Simulation summary

DFT-HSE06 predicts that Bi1 Hg1 O1 Te1 (Cmme) (pressurized to 1.5 GPa) has a minimum optical phonon frequency ω_min at the Γ point (imaginary modes negative) of -95.93 cm⁻¹.

DFT-PBEsol gives Cr1 Rh4 (I4/mmm) a density of electronic states g(E) within roughly 0.2 eV on either side of the Fermi level of 1.184 states/eV per atom, a shear modulus (VRH average) of 163.6 GPa, a Young's modulus (Voigt–Reuss–Hill average) of 413.0 GPa, a C11 of 555.0 GPa, a C12 of 119.6 GPa and a C13 of 198.4 GPa.

DFT-PBEsol gives Mg1 Se2 Zn1 (Pmc2_1) a ΔEf of -0.93 eV per atom.

HISS predicts that Cd2Si2P3Sb (C2) has a theoretical minimum direct energy gap of 1.743 eV.

DFT-HSE06 predicts that Cs1 Rb1 Te1 (P4/nmm) (under biaxial strain of -1.5% in the (001) plane) has a theoretical minimum direct energy gap of 2.642 eV.

DFT-r2SCAN predicts that Ir2 Ta1 (Cmcm) has a density of electronic states g(E) within roughly 0.2 eV on either side of the Fermi level of 0.630 states/eV per atom, an isotropically averaged Drude plasma energy of 4.036 eV and a product of resistivity and electron mean free path, averaged over directions of 13.50 10⁻¹⁶ Ω m².

r²SCAN+D3(BJ) gives Ba2 O7 Sb2 (Imma) (remark: doubtful: it includes the strain energy of another functional's geometry) a ΔEf of -2.30 eV per atom.

SevenNet-0 (machine-learned potential) predicts that MgYIr2Ge2 (P-3m1) has a C44 of 25.78 GPa, a VRH Poisson's ratio of 0.376, a polycrystalline longitudinal elastic wave velocity vl of 4.181 km s⁻¹, a transverse sound velocity vt of the polycrystalline aggregate of 1.863 km s⁻¹ and a Debye temperature from elastic constants of 240.2 K.